DFT results

## NbSi₂ (101̄1) grown on AlN (101̄0)
r²SCAN+rVV10 results
closest atomic contact across the interface: 1.79 angstrom
interface dipole barrier: 0.669 eV

## LaOCl (001) with a cubic TaN (100) overlayer
r²SCAN+rVV10 with HSE06 band edges results
remark: this method failed a lab check: a barrier's change between two metals on one substrate
φBn: 0.623 eV
φBp: 4.98 eV

## NbC (100) grown on Zr₂Se (100)
r²SCAN+rVV10 results
W_sep: 1.47 J m-2
closest atomic contact across the interface: 2.24 angstrom
contact potential difference Φ(NbC) − Φ(Zr₂Se): -0.169 eV

## TmOI (001) on WSe₂ (0001)
r²SCAN+rVV10 with HSE06 band edges results
remark: 4f levels left out
valence band offset of TmOI with respect to WSe₂: -1.64 eV
conduction band offset of TmOI with respect to WSe₂: 0.958 eV

## HoRh (110) grown on BAs (110)
r²SCAN+rVV10 results
remark: this method failed a lab check: work of separation
W_sep: 2.69 J m-2

## SrCuAlSi₂S₇ (101̄0) (P3₁)
r2SCAN meta-GGA results
remark: may be polar
γ_surf: 0.48 J m-2

## YGe₃ (010) grown on MgO (100), coincidence cell 2
r²SCAN+rVV10 results
remark: this method failed a lab check: work of separation
W_sep: 0.584 J m-2

## LiCl (100) grown on Cd₂GeAs₄ (001)
r²SCAN+rVV10 results
W_sep: 0.274 J m-2
closest atomic contact across the interface: 2.75 angstrom
interface dipole barrier: 0.0880 eV